First-principles data

(11-20)-oriented YSc surface (space group P-6m2), 3.4-Å-thick slab by GGA-PBEsol => density of states within about 0.2 eV of the Fermi level 3.133 states/eV per atom
(110)-oriented TaTiRu$_2$ surface (space group P4/mmm), 6.6-Å-thick slab by GGA-PBE => density of states within about 0.2 eV of the Fermi level 0.782 states/eV per atom
W$_2$Si$_3$Ge (space group Amm2) by DFT-LDA => density of states within about 0.2 eV of the Fermi level 0.110 states/eV per atom
(010)-oriented FeNiB surface (space group Ima2), 5.0-Å-thick slab by GGA-PBEsol => density of states within about 0.2 eV of the Fermi level 0.849 states/eV per atom, spin polarisation near the Fermi level -60.33 %, largest spin moment on one atom 2.491 μB
(110)-oriented MnCo surface (space group Pm-3m), 9.9-Å-thick slab by r²SCAN => density of states within about 0.2 eV of the Fermi level 0.874 states/eV per atom, spin polarisation near the Fermi level 52.37 %, largest spin moment on one atom 3.701 μB
(010)-oriented orthorhombic WP$_2$ surface, 16.7-Å-thick slab by GGA-PBE => density of states within about 0.2 eV of the Fermi level 0.315 states/eV per atom
Au (space group Fm-3m), (110) surface, 10.1 Å film by GGA-PBEsol => density of states within about 0.2 eV of the Fermi level 0.329 states/eV per atom
Al, (111)-oriented film, roughly 12 Å in thickness, outermost Al sites occupied by Ti by r²SCAN => density of states within about 0.2 eV of the Fermi level 0.584 states/eV per atom, spin polarisation near the Fermi level 35.08 %, largest spin moment on one atom 0.815 μB
AgCu2 (space group P-3m1), (10-10) surface, 11.7 Å film by GGA-PBEsol => density of states within about 0.2 eV of the Fermi level 0.286 states/eV per atom
TiSi, (010)-oriented film, approximately 8 Å thick by GGA-PBE => density of states within about 0.2 eV of the Fermi level 0.868 states/eV per atom
Fe$_5$CoNi$_4$ (space group P2/m) by GGA-PBEsol => density of states within about 0.2 eV of the Fermi level 0.798 states/eV per atom, spin polarisation near the Fermi level -30.76 %, largest spin moment on one atom 2.512 μB
(001)-oriented W$_2$Ni surface (space group I4/mmm), 8.3-Å-thick slab by GGA-PBE => density of states within about 0.2 eV of the Fermi level 1.052 states/eV per atom